monoclinic hafnia, Hg-for-Hf substitution (Hg_Hf), net spin 1 μB at charge -1 and 0 μB at charge -2
functional: r²SCAN
remark: such energies were too low in their lab check
vertical emission energy if radiative (electron capture at charge -1): 2.85 eV
vertical photoionization energy (electron release from charge -2): 4.30 eV

beta-Si3N4 [P63/m], interstitial Au, net spin 1 μB at charge 0 and 0 μB at charge -1
functional: HISS
remark: such values missed their lab check
vertical emission energy if radiative (electron capture at charge 0): 1.55 eV
vertical photoionization energy (electron release from charge -1): 3.35 eV
vertical emission energy if radiative (hole capture at charge -1): 3.28 eV
vertical photoionization energy (hole release from charge 0): 5.07 eV

c-silicon, interstitial Zr (Zr_i), net spin 3 μB at charge +1 and 2 μB at charge 0
functional: HSE06
remark: the spin is unsure; such energies were too low in their lab check
vertical emission energy if radiative (electron capture at charge +1): 0.22 eV
vertical photoionization energy (electron release from charge 0): 0.34 eV
vertical emission energy if radiative (hole capture at charge 0): 0.80 eV
vertical photoionization energy (hole release from charge +1): 0.92 eV

4H-silicon carbide [P6_3mc, hexagonal], Ga-vacancy pair (Ga_Si–V_C), on the hexagonal site of Si and the quasi-cubic site of C, net spin 1 μB at charge 0 and 0 μB at charge -1, in a metastable form at charge 0
functional: HSE06
remark: such energies were too low in their lab check
vertical emission energy if radiative (electron capture at charge 0): 0.11 eV
vertical photoionization energy (electron release from charge -1): 1.33 eV
vertical emission energy if radiative (hole capture at charge -1): 1.81 eV
vertical photoionization energy (hole release from charge 0): 3.03 eV